Task: estimate the r2SCAN result for an In atom (neighbours O at 2.11, 2.11, 2.11, 2.16 and 2.17 Å; nearest metal In at 3.06 Å; 4.85 Å from the defect) at an O vacancy with one H 2.0 Å away (charge 0; as H on metal; the missing O was bonded to 2 In and 2 Zn; the metals nearest to the vacant site are In at 2.1 Å, In at 2.2 Å, Zn at 2.2 Å, Zn at 2.4 Å and Zn at 3.4 Å) in a-InGaZnO (In:Ga:Zn = 2:1:1) (remark: a learned potential made the glass; it may ionize in a larger cell; this form is never the stable one in HSE06).
Answer: net s spin on the atom (in its PAW sphere) 0.004 electrons, net p spin on the atom (in its PAW sphere) 0.001 electrons and net d spin on the atom (in its PAW sphere) 0.000 electrons

Q: What does r2SCAN give for O at an interstitial site in amorphous In-Ga-Zn oxide (In:Ga:Zn = 3:1:1 at. ratio) (averaged across sites, EF at the CBM, relative to half the O2 energy) (remark: a learned potential made the glass; not checked against measurements, and a related check on crystals missed)?
A: The formation energy (charge -2) is -0.39 eV.

Q: What does HSE06 give for V_O near the interfaces of SiO2 on polar-terminated Al0.25Ga0.75N (d = 1.0 Å into a-SiO2 from the metal-polar (0001) Al0.25Ga0.75N interface (#1), site coordinated by 1 Al and 1 Si) (remark: one site in one model)?
A: The net spin moment (charge state -2) is 0.00 μB and the shortest distance across the vacancy, Si-Al (charge state -2) is 2.59 Å.

Q: What does r2SCAN give for Zn at an W site in a-WSi2 (average over sites) (remark: not checked against measurements; a learned potential made the glass)?
A: The substitution energy (against bulk Zn and bulk W) is 1.52 eV.

Q: What does r2SCAN give for an In atom (bonded to 5 O; 3.60 Å from the defect) at an O vacancy (charge +2; the missing O was bonded to 3 In and 1 Ga; nearest metals In at 2.1 Å, In at 2.2 Å, In at 2.6 Å, Ga at 2.6 Å and In at 3.6 Å) in indium gallium oxide (amorphous, 3 In per 1 Ga) (remark: not checked against measurements; a learned potential made the glass; without the cell's charged background, about 0.2 eV higher per unit of positive charge; with the core hole its sign may differ)?
A: The initial-state In 1s binding-energy shift (relative to its element's mean in the defect-free film) is 0.17 eV and the initial-state In 1s binding-energy shift (relative to the same atom without the defect) is 0.33 eV.

Task: estimate the ωB97X-D3(BJ) result for the gas-phase reaction of Rh(CH2CHCH2)(CO)2 with H2S giving the oxidative-addition product RhH(CH2CHCH2)(SH)(CO)2 (remark: a species has a lower, rearranged form; the path may end in a higher isomer of the product).
Answer: Hirshfeld charge on the Rh in the product 0.31 e

Task: estimate the HSE06 (partly with r2SCAN force constants) + T-matrix result for O_{C} in C (Fd-3m, cubic) (q = +1, 1 unpaired spin) (remark: not checked against measurements; leaves out scattering by the defect's spin or reorientation; from a small supercell, whose images affect the defect strongly).
Answer: lowest resonant phonon-scattering frequency (sharp or broad, from the scattering phase shifts) 19 THz

Q: What does RPBE on rescaled r2SCAN geometries give for an extra S atom in amorphous MoN (in one cell, at the most stable site, with nearby atoms Mo 2.39, Mo 2.44, Mo 2.52, Mo 2.54, Mo 2.60, N 2.73, Mo 2.77, Mo 2.90 Å away, without zero-point energy) (remark: not checked against measurements; a most stable site has a host atom moved to another place, and a lower one may have been missed; a learned potential made the glass)?
A: The solution energy at the most stable site (per atom, from triplet S2 gas) is -0.39 eV.

Task: estimate the transition-state theory on r2SCAN+rVV10 result for one NH3 molecule in amorphous GeSe2 network (one amorphous cell, at the diffusion path's bottleneck, nearest atom 2.26 Å from its center in the gas-free matrix, minimum penetrant–matrix distance H–Se 2.66 Å) (remark: not checked against measurements; a learned potential made the glass; one of the path's saddles is unconfirmed, so the barrier may be too low; a lower path may be missing; uncertain by an order of magnitude or more; a real film may be far more permeable).
Answer: log10 of the permeability in mol/(m s Pa) (that cell's, dilute gas, 200 °C) -18.6 and log10 of the permeability in mol/(m s Pa) (that cell's, dilute gas, 400 °C) -17.4

Q: What does optB88-vdW on rev-vdW-DF2 geometries give for an ordered monolayer of the amine C8H19N (R-NH2 → RNH2*, R = octyl) on pristine (111) facet of Ir (remark: not checked against measurements; a thicker slab probably binds a little more strongly; a small difference, which magnifies errors)?
A: The reaction energy per added molecule (on going from 3.93 to 4.49 per nm², negative if favourable) is -0.7 eV and the reaction energy per added molecule (on going from 4.49 to 5.24 per nm², negative if favourable) is -1.5 eV.

Task: estimate the r2SCAN-D4/SMD//B3LYP-D4 result for the Ga-O bond-breaking step in the wet etch of Ga(OH)2(H2O)-OSi(OH)3 (cluster model of Ga silicate) by aqueous HF with H3O⁺ (extra explicit H2O: 3, etchant: 1 mol/L, preassociated, pathway: metal binds incoming ligand first) (remark: this method missed its lab check; the metal has fewer neighbors than in many solids, so may react far more easily than its film; the metal may hold too few waters; ωB97M-V's barriers on metals are below measured ones; forms with a further bridge, which can be much lower, were left out).
Answer: Gibbs energy barrier at 25 °C (largest rise from the reactants or any minimum reached first) 45.2 kJ/mol and log10 of the Eyring rate per bond in s⁻¹ (25 °C, 1 mol/L of preassociated etchant) 4.9

Task: estimate the rev-vdW-DF2 result for the band of the antisymmetric C-H stretch of CH3 bonded to N (the higher in wavenumber of 2 such; 11 modes per cell) at the reacting site after the step Hf(NMe2)4 → Hf(NMe2)3* + NMe2* on bare Ge(100), with buckled dimers (p(2×2)) (1.3 nm² cell) (remark: not checked against measurements; the product may have lower forms).
Answer: infrared intensity (per cell, field normal to the surface) 27 km/mol

Q: What does ωB97X-D3(BJ) give for the transition state of the gas-phase protolysis Ta((CH3)3CN)(N(CH3)2)3 + H2O2 → Ta((CH3)3CN)(N(CH3)2)2(OOH) + HN(CH3)2 (singlet path)?
A: The Ta-N distance (breaking bond) is 2.17 Å, the Ta-N Mayer bond order (breaking bond) is 0.66, the H-O distance (breaking bond) is 1.25 Å, the H-O Mayer bond order (breaking bond) is 0.50, the Ta-O distance (forming bond) is 2.40 Å and the Ta-O Mayer bond order (forming bond) is 0.34.

Q: What does r2SCAN give for an O atom (bonded to 3 Ga at 1.82 to 2.00 Å) (the higher in coupling of 2 such) in amorphous Ga2O3 (defect-free, quenched sample 7) (remark: such values missed their lab check; a learned potential made the glass)?
A: The quadrupole coupling C_Q of ¹⁷O is 6.61 MHz and the field-gradient asymmetry η is 0.21.

Q: What does G0W0@ωB97X-D3(BJ)//ωB97X-D3(BJ) give for gaseous ZnEt(CF3) (name: ethyl(trifluoromethyl)zinc) (remark: not checked against measurements)?
A: The binding energy of occupied level 8 (counted from the highest, with levels of like energy grouped) is 15.4 eV, the binding energy of occupied level 9 (counted from the highest, with levels of like energy grouped) is 16.2 eV, the binding energy of occupied level 10 (counted from the highest, with levels of like energy grouped) is 17.2 eV, the binding energy of occupied level 11 (counted from the highest, with levels of like energy grouped) is 17.7 eV, the binding energy of occupied level 12 (counted from the highest, with levels of like energy grouped) is 18.8 eV and the binding energy of occupied level 13 (counted from the highest, with levels of like energy grouped) is 19.3 eV.

Task: estimate the HSE06//r2SCAN+rVV10 result for a single aluminum adatom supported on monolayer PtS2 in the 1T phase (remark: the same calculation in r2SCAN+rVV10 missed its lab check on barriers; the adatom is metastable, as it's lower once it enters or rearranges the surface; it may sink or react before it hops).
Answer: hopping diffusion barrier in the easiest direction 0.634 eV

Q: What does HSE06 give for Pt_{Al} in AlSb (F-43m, cubic) (remark: a charge may not be stable)?
A: The lowest stable charge is -3 e.

Task: estimate the r2SCAN molecular dynamics result for the recoil ejection of SiF2(OH) from the surface of free-OH-terminated a-SiO2, reconstructed, then dosed with HF at 5.5 nm⁻² (single 14.24 eV recoil event, entire SiF2(OH) fragment knocked perpendicularly away from the surface, initially held by 1 Si–O bond with its Si atom 1.40 Å lower than the highest atom, lateral cell area 1.45 nm², 0 K) (remark: a learned potential made the glass).
Answer: gain in potential energy (at 127.3 fs) 8.77 eV, gain in potential energy (at 164.8 fs) 10.24 eV and gain in potential energy (at 204.96 fs) 10.09 eV

Task: estimate the B3LYP-D4/C-PCM result for the aqueous oxidation of the Ge-Si bond of Ge(SiH3)(OH)2-SiH3 (a cluster model of SiGe) by H2O2 with NH3 (3 further explicit waters, etchant at 1 mol/L, its parts already together, multistep oxidation) (remark: this method missed its lab check; ωB97M-V's barriers for Ge and SiGe are far above those from measured etch rates).
Answer: Gibbs energy rise at 25 °C (between the two points that set ωB97M-V's barrier) 40.5 kJ/mol

Q: What does r2SCAN+rVV10 give for one H2O molecule in amorphous As2Se3 (at one cell's bottleneck, centred 2.43 Å from the nearest atom of the undisturbed glass, closest contact H to Se 2.66 Å) (remark: not checked against measurements; a learned potential made the glass; a lower path may be missing)?
A: The barrier to permeation (highest point of the easiest path through the glass, relative to the free gas) is 0.06 eV, the barrier to diffusion (highest point of the easiest path through the glass, relative to the lowest site) is 0.71 eV and the zero-point correction to the barrier to permeation is 0.06 eV.

Task: estimate the RPBE//rev-vdW-DF2 result for the reaction SiH4* → SiH3* + H* on Co/Si-terminated CoSi(100) precovered with 1.9 (Cp) per nm² (A = 1.56 nm²) (remark: not checked against measurements).
Answer: reaction energy (each species adsorbed separately) -0.19 eV

Task: estimate the r2SCAN result for In-site Fe at the 30° P-core Shockley partial in InP (F-43m, cubic) (Burgers vector 1/6⟨112⟩, line along ⟨110⟩, glide plane (111), core structure: glide set, with its core atoms paired along the line, one defect per 16.7 Å of line) (remark: not checked against measurements).
Answer: transition level above the bulk valence band (0/-1, in the bulk) 0.71 eV

Q: What does transition-state theory on r2SCAN+rVV10 give for the reaction O-H* + InMe3 → O-InMe2* + CH4 (first ligand exchange) on OH-terminated amorphous HfO2 (6.7 OH nm⁻²) (simulation cell of area 1.19 nm²) (remark: this method missed its lab check on barriers; one patch of a glass that a learned potential made)?
A: The log10 of the rate constant of crossing the barrier in s⁻¹ (from the adsorbed state, 100 °C) is 8.2, the log10 of the rate constant of crossing the barrier in s⁻¹ (from the adsorbed state, 200 °C) is 9.1, the log10 of the rate constant of crossing the barrier in s⁻¹ (from the adsorbed state, 300 °C) is 9.8 and the log10 of the rate constant of crossing the barrier in s⁻¹ (from the adsorbed state, 400 °C) is 10.2.

Q: What does LDA give for tetragonal (P42/nmc) ZrO2 with Ga on 6.25% of the cation sites and compensating vacancies on 1.56% of the O sites (clamped to the polar phase's (001) plane at 0% biaxial strain, in its own lowest orientation, one quasi-random Zr30Ga2O63 cell) (remark: the same calculation in r2SCAN+rVV10 missed its lab check)?
A: The energy relative to the polar Pca21 film is -9.9 meV per formula unit.

Task: estimate the r2SCAN result for an O atom (bonded to 2 In and 1 Ga; 2.75 Å from the defect) at an O vacancy (charge 0; the missing O was bonded to 3 Ga; nearest metals Ga at 1.2 Å, Ga at 1.7 Å, Ga at 3.0 Å, Zn at 3.1 Å and Ga at 3.5 Å) in a-InGaZnO (In:Ga:Zn = 1:4:1) (remark: such values missed their lab check; a learned potential made the glass).
Answer: quadrupole coupling C_Q of ¹⁷O 5.62 MHz and field-gradient asymmetry η 0.32

Q: What does r2SCAN on r2SCAN+rVV10 geometries give for a surface Al atom (bonded to 6 Ni and 4 Al, and to Cl and W of the adsorbate; 0.1 Å above the adsorbate-free surface's top heavy atom) beside intact adsorbed WCl6 on NiAl(110) (clean surface) (1.08 nm⁻² coverage) (remark: partly dissociated, with a bond stretched by over 18%; may be in another magnetic state; at best metastable, as a reacted form is lower)?
A: The Bader charge of Al (ground state) is 1.79 e and the Bader charge of Al (with the core hole, counting its charge) is 0.31 e.

Q: What does rev-vdW-DF2 give for Si2H6* + Cl* → SiH3SiH2* + HCl* on TaSi2(10-12) (Si termination, precovered with 9.2 Cl per nm²) (A = 1.53 nm²) (remark: not checked against measurements; the surface itself rearranges; the layer rearranges into a lower form than its reference; it may split as it lands; the layer rearranges into a higher form than its reference, and a lower one may exist; an adsorbed state may be short-lived; the layer has a lower arrangement that the search missed; may include a further rebuilding of the surface; the layer is metastable)?
A: The reaction energy (each species adsorbed separately) is 0.81 eV.

Q: What does HSE06 give for Hf on Al's site next to Hf on Al's site in wurtzite AlN (P63mc) (charge -1, spin 1/2, about Cs symmetry, nucleus: Al with 4 N at 1.80 to 1.90 Å, 3.2 Å from the atom with the most spin, mean of 2 alike) (remark: the isotropic part lacks core polarization)?
A: The isotropic ²⁷Al hyperfine coupling a is 15.7 MHz and the axial ²⁷Al hyperfine coupling b (A∥ = a + 2b) is 1.16 MHz.

Task: estimate the r2SCAN result for iron impurity atoms dissolved in IrO2 (P42/mnm, tetragonal) (element-rich limits at μi = μi(pure element) or where a vacancy formation energy reaches zero, other compounds neglected) (remark: this method missed its lab check; this route is in doubt).
Answer: equilibrium activation energy of diffusion by Ir vacancies, from its most stable site (Ir-rich) 8.79 eV and equilibrium activation energy of diffusion by Ir vacancies, from its most stable site (O-rich) 5.93 eV

Task: estimate the rev-vdW-DF2 result for adsorbed MoO2F2 on Mo(110) with preadsorbed O at 10.7 atoms/nm² (A = 1.12 nm²) (remark: this method missed its lab check on clean surfaces; the layer rearranges into a higher form than its reference, and a lower one may exist; it may split as it lands; the layer has a lower arrangement that the search missed).
Answer: change in adsorption energy from the clean surface (positive if weaker) 1.54 eV

Task: estimate the RPBE//r2SCAN+rVV10 result for the reaction 1/2 H2(g) → H(surface) on clean Co(0001) surface after uptake of 14.3 H atoms/nm² (cell area 0.63 nm²) (remark: r2SCAN+rVV10 missed its lab check).
Answer: mean reaction energy (from zero up to this coverage) -0.33 eV and mean reaction energy (from 9.5 per nm² up to this coverage) -0.19 eV

Q: What does HSE06 give for the Y_{Zr}–F_{O} pair in HfZrO4 (Pc, monoclinic) (polar orthorhombic phase, Hf and Zr in alternate (001) planes, charge -1, spin 1/2, on the O site with 1 Hf and 2 Zr at a mean 2.11 Å, about C1 symmetry, nucleus: O with 2 Hf at 2.14 to 2.18 Å and 2 Zr at 2.14 to 2.18 Å, 2.18 Å from the atom with the most spin) (remark: this charge is never the stable one)?
A: The isotropic ¹⁷O hyperfine coupling a is -1.96 MHz, the axial ¹⁷O hyperfine coupling b (A∥ = a + 2b) is -6.49 MHz, the quadrupole coupling eQVzz/h of ¹⁷O is -0.81 MHz, the field-gradient asymmetry η is 0.72, the net spin on the atom (in its Voronoi cell) is 0.078 electrons and the net p spin on the atom (in its PAW sphere) is 0.019 electrons.